{"compound": "NaN₃", "space_group": "No. 166", "system": "(10-10) surface, 6.3 Å thick film", "method": "LAK", "EA [eV]": 2.7}